DFT results

hexagonal YTi3B8 (#191) | MS-B86bl (remark: doubtful: it includes the strain energy of another functional's geometry) | energy of mixing from YB2 and TiB2 in the P6/mmm structure 81.70 meV/atom
orthorhombic YTiB4 (#47) | MS-B86bl (remark: doubtful: it includes the strain energy of another functional's geometry) | energy of mixing from YB2 and TiB2 in the P6/mmm structure 92.74 meV/atom